Compound; Symmetry; Case; Functional; Remark; Substitutional energy [eV]
ZnAlSiN3; P1, no. 1; Pb_{Al} center, 1 out of 6; vdW-DF2; doubtful: it includes the strain energy of another functional's geometry; 7.6